{"formula": "cleavage by F⁻ with NH4⁺ of the Si–N bond of Si(OSiH3)3–NHSiH3, a silicon oxynitride cluster, in aqueous medium", "case": "reactants plus 3 explicit H2O, preformed etchant complex conc. 1 M, associative mechanism", "xc": "ωB97M-V/SMD//B3LYP-D4", "remark": "this method missed its lab check", "electronic energy of the product complex relative to the separated reactants [kJ/mol]": -84.8}
{"formula": "a-In-Ga-O (cation ratio In:Ga = 2:1)", "case": "O atom (bonded to 4 In; 3.86 Å from the defect) at interstitial H (charge -1; as a hydroxyl; nearest metals Ga at 2.3 Å, In at 2.4 Å, In at 2.5 Å, In at 2.7 Å and In at 2.8 Å)", "xc": "DFT (r2SCAN)", "remark": "such values missed their lab check; a learned potential made the glass; it may ionize in a larger cell; metals trap two of the electrons, and in HSE06 such forms are almost never as stable as charge +1", "quadrupole coupling C_Q of ¹⁷O [MHz]": 3.35, "field-gradient asymmetry η": 0.44}
{"formula": "Cl-terminated Si(100)-(2×1), one Cl per dimer atom", "case": "etch step (*Si)GeCl3 + *Si-Cl → *Si-*Si + GeCl4(g), where the two that stay were already bonded before the step (GeCl4 leaving, with a neighbour's Cl; once the site has reacted with 2 Cl2; Ge in place of the reacting Si atom), in-plane supercell area: 1.18 nm2", "xc": "HSE06-D3(BJ)//r2SCAN+rVV10", "remark": "not checked against measurements; includes the strain of a crowded layer; the atom is taken from another neighbour than the equation's", "reaction energy (to the separated products, at the best site found) [eV]": -0.05}
{"formula": "adsorbate-free rutile-type SnO2(110)", "case": "ordered monolayer of the carboxylic acid C3H6O2 (R-COOH → RCOO* + H*, R = ethyl, H* on a surface anion), Γ = 3.11 molecules nm⁻², 2/cell", "xc": "BEEF-vdW on rev-vdW-DF2 geometries", "remark": "this kind of calculation missed its lab check; sensitive to the slab's thickness; such changes were mostly too negative", "change in work function on coating (the step in the vacuum level, with no band bending) [eV]": -1.87}
{"formula": "Si3H8* → SiH3SiHSiH3* + H* step on Si-terminated Mo3Si(110) at a N(CH3)2 precoverage of 3.7 nm⁻²", "case": "periodic surface cell of 1.35 square nanometres", "xc": "RPBE//rev-vdW-DF2", "remark": "the layer rearranges into a higher form than its reference, and a lower one may exist; the search may have missed a lower arrangement of the layer", "energy of the transition state relative to the gas-phase reactant [eV]": -0.02, "energy of the transition state less that on the clean surface, both relative to the gas [eV]": 0.39}
{"formula": "reactant complex of the gas-phase oxidative addition Rh(acac) + H2S → RhH(acac)(SH)", "case": "triplet; acac: acetylacetonate", "xc": "PBE0-D3(BJ)//ωB97X-D3(BJ)", "remark": "not checked against measurements; a ground state's spin is unsure", "enthalpy at 298 K relative to the separated reactants [kJ/mol]": -108.7}
{"formula": "4H-SiC", "case": "point defect Hg_Si, 4H polytype, charge +1, spin 3/2, on the hexagonal site of Si, about C3v symmetry, nucleus: C with 4 Si at 1.88 to 1.89 Å, 2.88 Å from the atom with the most spin, mean of 6 alike", "xc": "DD-PBE0 on HSE06 geometries", "isotropic ¹³C hyperfine coupling a [MHz]": 3.39, "axial ¹³C hyperfine coupling b (A∥ = a + 2b) [MHz]": 1.60, "net spin on the atom (in its Voronoi cell) [electrons]": 0.043}
{"formula": "polar orthorhombic (Pca21) ZrO2 with Al on 6.25% of the cation sites and compensating vacancies on 1.56% of the O sites, with the dopants filling adjacent cation planes in turn, normal to the polar phase's c axis", "case": "stress-free, Zr30Al2O63 cell, uniform polarization reversal with oxygen crossing the cation planes, through Pbcm", "xc": "DFT (r2SCAN)", "remark": "the same calculation in r2SCAN+rVV10 missed its lab check; real films switch at far lower fields", "intrinsic coercive field from the path's steepest slope (forward) [MV/cm]": 11.1, "intrinsic coercive field from the path's steepest slope (backward) [MV/cm]": 11.1}
{"formula": "dissociation of adsorbed CH3CH2I into adsorbed C2H5 and I on F-precovered Ir(111) (11.6 F atoms per nm²)", "case": "periodic surface cell of 1.03 square nanometres", "xc": "harmonic transition-state theory on rev-vdW-DF2", "remark": "this method missed its lab check on clean surfaces' barriers; any barrier to entering the layer is left out", "log10 of the reaction probability per collision from the gas (300 °C, if the layer doesn't block it)": 0.0}
{"formula": "CoSi2(110) slab with one Ta atom substituted at the Si site 1.9 Å below its Co/Si-terminated surface", "xc": "BEEF-vdW on rescaled rev-vdW-DF2 geometries", "remark": "the same calculation in rev-vdW-DF2 missed its lab check on pure metals", "substitution energy (Ta taken from solid Ta, Si returned to solid Si) [eV]": 0.32, "segregation energy (from the like site 3.8 Å deep, negative if this site is favored) [eV]": -0.22}
{"formula": "O vacancy with added F near the interface of SiO2 on relaxed Si0.25Ge0.75(001)", "case": "0.0 Å deep in a-SiO2, measured from interface 1", "xc": "DFT (r2SCAN)", "remark": "one site in one model; its depth differs with its charge; the same calculation in HSE06 missed its lab check", "transition level above valence band of Si0.25Ge0.75 (+1/0) [eV]": 0.16, "transition level above valence band of Si0.25Ge0.75 (0/-1) [eV]": 0.24}
{"formula": "H-covered InN(0001) surface with (2×2) periodicity and N adatoms", "case": "reaction NH2(g) + H* → NH3(g) (abstraction by a radical) at a surface N adatom, 1.30 nm² simulation cell", "xc": "r2SCAN+rVV10", "remark": "not checked against measurements; the surface has already gained unpaired spins", "adsorption energy before reaction (negative if bound) [eV]": -1.40}
{"formula": "GeH4 on the 2×1 reconstructed Ge(100) surface terminated by one H per dimer atom", "case": "coverage 0.78 × 10¹⁴ cm⁻², molecular state", "xc": "HSE06-D3//r2SCAN+rVV10", "remark": "not checked against measurements", "adsorption energy (negative if bound) [eV]": -0.32}
{"formula": "ordered In0.25Al0.75As", "sg": "P-43m, cubic", "case": "point defect Pt_In, atomically ordered alloy", "xc": "G0W0 from r2SCAN + r2SCAN relaxation energies", "remark": "spin-orbit coupling matters here, and is left out; less sure for a partly filled d or f shell; a charge may not be stable; not converged with the cell's size; not checked against measurements", "transition level above valence band (-2/-3) [eV]": 2.19}
{"formula": "alpha-Al2O3", "sg": "R-3c, rhombohedral", "case": "point defect N_i, M_tot = 1 μ_B at q = +2, M_tot = 2 μ_B at q = +1", "xc": "DD-r2SCAN", "remark": "the same atoms are lower as another defect", "transition level above valence band (+2/+1) [eV]": 3.01, "transition level below conduction band (+2/+1) [eV]": 7.14}
{"formula": "SiGe (F-43m) with a substitutional sulfur concentration of 1.5×10²¹ cm⁻³ (6.25% of the germanium sublattice)", "case": "periodically doped ordered alloy, neutral impurities, r2SCAN cell parameters from before doping, excluding SOC", "xc": "LAK on r2SCAN geometries", "remark": "not checked against measurements; its carriers are neither clearly free nor bound", "shift of the valence band edge on doping (aligned at the host's cores) [eV]": -0.193, "spectral weight kept by the valence band edge [%]": 92, "share of the valence band edge on S [%]": 2.6}
{"formula": "zinc-blende GaP", "sg": "F-43m", "case": "Ba on Ga's site", "xc": "hybrid DFT (HSE06)", "remark": "not checked against measurements", "emission width at 300 K (electron capture at charge 0) [eV]": 0.31}
{"formula": "Si2N2O", "sg": "Cmc21, orthorhombic", "case": "N_O–V_O center, lowest-energy configuration for each charge state", "xc": "hybrid DFT (HSE06)", "remark": "the supercell may bias an open shell's anisotropy; not checked against measurements", "slope of the formation energy with tensile biaxial strain in the (001) plane (charge 0) [meV/%]": 154, "slope of the formation energy with tensile strain under uniaxial stress along [100] (charge 0) [meV/%]": 130}
{"formula": "a Ge dangling bond (backed by three Ge) with added H near the interface of GeO2 on Ge(001)", "case": "1.5 Å into the Ge from interface 2", "xc": "hybrid DFT (HSE06)", "remark": "one site in one model; a lower structure may be missing; not checked against measurements", "passivation reaction energy (negative if exothermic) exchanging atoms with H2 molecules (Fermi level at mid-gap of Ge) [eV]": -0.50}
{"formula": "hexagonal GaN", "case": "Fe_Ga–Be_i center, charge +2, spin 5/2, about Cs symmetry, nucleus: Ga with 4 N at 1.94 to 1.96 Å, 3.19 Å from the atom with the most spin, mean of 2 alike", "xc": "r2SCAN on HSE06 geometries", "quadrupole coupling eQVzz/h of ⁶⁹Ga [MHz]": 5.58, "net spin on the atom (in its Voronoi cell) [electrons]": 0.011}
{"formula": "HfSiO4", "sg": "I41/amd", "case": "interstitial As", "xc": "G0W0 from r2SCAN + r2SCAN relaxation energies", "remark": "a lower state may be missing; an unsure finite-size correction; the host's gap may be too narrow; not converged with the cell's size; not checked against measurements", "transition level above valence band (+5/+3) [eV]": 2.17, "transition level above valence band (+3/+1) [eV]": 3.94}
{"formula": "cubic yttria", "case": "manganese atom occupying an yttrium lattice site, 6-fold O-coordinated Y site, mean distance 2.28 Å, total magnetic moment 4 μB for q = 0 and 5 μB for q = -1", "xc": "DD-r2SCAN", "remark": "such values missed their lab check", "relaxation energy (charge 0, from the geometry of charge -1) [eV]": 1.70, "Huang Rhys factor (charge 0, from the geometry of charge -1)": 37, "effective phonon energy (charge 0, along the 0/-1 configuration coordinate) [meV]": 43, "relaxation energy (charge -1, from the geometry of charge 0) [eV]": 1.93, "Huang Rhys factor (charge -1, from the geometry of charge 0)": 52, "effective phonon energy (charge -1, along the 0/-1 configuration coordinate) [meV]": 34}
{"formula": "layered hexagonal (held flat) AlN with Mg on 25% of the cation sites and Hf on 25% of the cation sites, with the dopants filling adjacent basal planes in turn", "case": "fully relaxed Al24Mg12Hf12N48 supercell", "xc": "r2SCAN+rVV10", "effective coordination number of N": 4.6, "mean bond length of N [Å]": 2.040}
{"formula": "amorphous Ga2O3", "case": "reaction Ga-O + H2 → Ga-H + H-O of one molecule with one Ga-O bond, at one 1.79 Å bond picked for a low transition state, with the attacked Ga bonded to 4 O, and the leaving O to 2 Ga at an angle of 103° to the bond", "xc": "transition-state theory on r2SCAN+rVV10", "remark": "not checked against measurements; a learned potential made the glass; other bonds change too; the search is unsure in glasses with a metal; reducing the cations instead may be far more favourable; no tunnelling or back reaction", "log10 of the rate constant in s⁻¹ (once the molecule is beside the bond, 400 °C)": 8.5, "log10 of the rate constant in s⁻¹ (once the molecule is beside the bond, 900 °C)": 9.3}
{"formula": "Zn_In near the a-HfO2/a-In2O3 interface", "case": "3.1 Å deep in a-In2O3, measured from interface 1", "xc": "DFT (r2SCAN)", "remark": "one site in one model; a metastable level in HSE06; the glass itself may hold the carrier; includes a wider rearrangement of the stack; the same calculation in HSE06 missed its lab check", "transition level above valence band of amorphous In2O3 (0/-1) [eV]": 0.54}
{"formula": "thermal ALD of TiSi2 on Si-terminated C49-TiSi2(021) (axes a < c < b) from TiCpCl3, then SiCl4, then H2", "case": "doses: 10 Pa for 2 s then 100 Pa for 10 s then 100 Pa for 10 s, with 5 s purges", "xc": "a mean-field microkinetic model on RPBE//rev-vdW-DF2 (worse than guessing on published processes)", "remark": "this model missed its lab check; the model has no sink for the precursor's carbon, so any that stays limits growth; no growth of TiSi2; that may be false, as this functional puts deposition too far uphill", "net Si growth per cycle (100 °C) [atoms/nm²]": 0.00, "net Ti growth per cycle (100 °C) [atoms/nm²]": 0.00, "net Si growth per cycle (200 °C) [atoms/nm²]": 0.00, "net Ti growth per cycle (200 °C) [atoms/nm²]": 0.00, "net Si growth per cycle (300 °C) [atoms/nm²]": 0.00, "net Ti growth per cycle (300 °C) [atoms/nm²]": 0.00}
{"formula": "AlAs (F-43m) at a substitutional Se doping level of 3.4×10²⁰ cm⁻³ (As-site dopant fraction x = 1.56%)", "case": "periodically doped with neutral impurities, r2SCAN cell parameters from before doping, excluding SOC", "xc": "LAK on r2SCAN geometries", "remark": "not checked against measurements", "band velocity relative to the undoped band's (corrected for the array's band folding, at the Fermi surface)": 1, "spectral weight kept by the unfolded band (at the Fermi surface) [%]": 96, "share of the band on Se (at the Fermi surface) [%]": 2.1, "share of the band on the replaced atom before doping (at the Fermi surface) [%]": 0.7}
{"formula": "CoH(PF3)3 + H2 → CoH3(PF3)3 (gas phase, oxidative addition)", "xc": "transition-state theory with Eckart tunneling on PW6B95-D3(BJ)//ωB97X-D3(BJ)", "remark": "the same calculation in ωB97M-V missed its lab check on rates; in ωB97M-V at 300 °C it's limited by collisions, so only an upper bound; overstated, as the saddle lies below the reactants; may be far slower at low pressure", "log10 of the rate constant in cm³ molecule⁻¹ s⁻¹ (100 °C, high-pressure limit)": -8.8, "log10 of the rate constant in cm³ molecule⁻¹ s⁻¹ (200 °C, high-pressure limit)": -8.8, "log10 of the rate constant in cm³ molecule⁻¹ s⁻¹ (300 °C, high-pressure limit)": -8.8, "log10 of the rate constant in cm³ molecule⁻¹ s⁻¹ (400 °C, high-pressure limit)": -9.0}
{"formula": "hydroxylated monoclinic HfO2(001) surface (7.6 bridging OH/nm²)", "case": "Cl atom (in Cl5Si2; bonded to Si, and to Hf of the surface; accepting an H bond from O) of the adsorbed product of the step O-H* + Si2Cl6 → O-Si(SiCl3)Cl2* + HCl (SiCl3 = trichlorosilyl), surface coverage 0.95 nm⁻²", "xc": "r2SCAN ΔSCF on r2SCAN+rVV10 geometries", "remark": "its lab check passed, but had no case like this; the product may have lower forms", "core-level Cl 2p3/2 binding energy (from the vacuum level of the adsorbate-free surface, calibrated to one measured line) [eV]": 203.92}
{"formula": "O-substituted AlN (P63mc, N-site dopant fraction 1.39%, dopant density 6.7×10²⁰ cm⁻³)", "case": "periodically doped with neutral impurities, r2SCAN cell parameters from before doping, excluding SOC", "xc": "DFT (r2SCAN)", "remark": "not checked against measurements; the Fermi level is uncertain; the sampled k-points may miss some valleys", "Fermi level above the conduction band edge [eV]": 0.726}
{"formula": "GaP (F-43m) at a substitutional Zn doping level of 3.9×10²⁰ cm⁻³ (Ga-site dopant fraction x = 1.56%)", "case": "periodically doped with neutral impurities, r2SCAN cell parameters from before doping, excluding SOC", "xc": "DFT (r2SCAN)", "remark": "not checked against measurements", "band velocity relative to the undoped band's (corrected for the array's band folding, at the Fermi surface)": 0.97, "spectral weight kept by the unfolded band (at the Fermi surface) [%]": 94, "share of the band on Zn (at the Fermi surface) [%]": 1.8, "share of the band on the replaced atom before doping (at the Fermi surface) [%]": 0.4}
{"formula": "inward diffusion of O at the Ru(0001) surface", "case": "the most weakly bound atom of an adsorbed layer of 10.5 O atoms/nm² (6 per cell), with the others left on the surface, from its most stable site on the surface to that up to 2.15 Å deep", "xc": "rev-vdW-DF2", "remark": "not checked against measurements", "overall barrier (without zero-point energy) [eV]": 3.88, "zero-point correction to the barrier [eV]": -0.02, "rate prefactor (300 °C) [s⁻¹]": 6.2e+12}